{"formula": "Tl3Al", "sg": "P4/mmm", "xc": "GGA-PBE", "mean atomic volume [Å³/atom]": 28.1}
{"formula": "W2CoNi", "sg": "Pmmm", "case": "under biaxial strain of +2.25% in the (001) plane", "xc": "revTPSS", "DOS near EF (about ±0.2 eV) [states/eV per atom]": 0.765, "average vF [10⁵ m/s]": 3.591}
{"formula": "WPtSe2Te2", "sg": "P3m1", "xc": "r²SCAN+D3(BJ)", "DOS near EF (about ±0.2 eV) [states/eV per atom]": 0.473}
{"formula": "Sb2S3", "case": "sheet", "xc": "LAK", "electron affinity [eV]": 3.84}
{"formula": "RbK5Br6", "sg": "C2/m", "xc": "MACE-MPA-0+D3(BJ) (machine-learned potential)", "Voigt–Reuss–Hill shear modulus [GPa]": 8.07, "polycrystalline Young's modulus (Hill) [GPa]": 20.93}
{"formula": "Al4Hf3C6", "sg": "R-3m", "xc": "GGA-PBEsol", "lattice parameter a [angstrom]": 3.301, "unit cell dimension c [angstrom]": 48.65, "crystal density [g cm⁻³]": 7.762, "average nearest-neighbor distance [angstrom]": 2.109, "shortest bond length from Al to its first coordination sphere [angstrom]": 1.934, "longest Al–neighbour distance in the first coordination sphere [angstrom]": 2.183}
{"formula": "ScBiO3", "sg": "R3c", "xc": "GGA-PBE", "remark": "doubtful", "hole eff. mass (directional harmonic avg.) [m₀]": 2.422}
{"formula": "VMo3P4", "sg": "Pmm2", "case": "uniaxial [001] strain of +2%", "xc": "LAK", "DOS near EF (about ±0.2 eV) [states/eV per atom]": 0.528}
{"formula": "In3P2As", "sg": "Imm2", "xc": "GGA-PBE", "remark": "doubtful", "Voigt–Reuss–Hill shear modulus [GPa]": 27.80, "polycrystalline Young's modulus (Hill) [GPa]": 71.05, "ν_VRH": 0.278, "empirical Vickers hardness estimate [GPa]": 4.198, "longitudinal sound velocity vl (polycrystalline) [km s⁻¹]": 4.333, "polycrystalline shear wave velocity [km s⁻¹]": 2.404}
{"formula": "ScInAl2O6", "sg": "R3", "case": "-3% uniaxial strain along [0001]", "xc": "GGA-PBE", "lattice parameter a [angstrom]": 5.182, "unit cell dimension c [angstrom]": 13.03, "crystal density [g cm⁻³]": 5.092, "average nearest-neighbor distance [angstrom]": 1.936, "shortest bond length from Al to its first coordination sphere [angstrom]": 1.890, "longest Al–neighbour distance in the first coordination sphere [angstrom]": 1.987}
{"formula": "Hg4S3Se", "sg": "Pm", "xc": "r²SCAN", "mean atomic volume [Å³/atom]": 27.0}
{"formula": "MgInSe2I", "sg": "P2/m", "xc": "B3LYP", "calculated minimum direct energy gap [eV]": 1.935}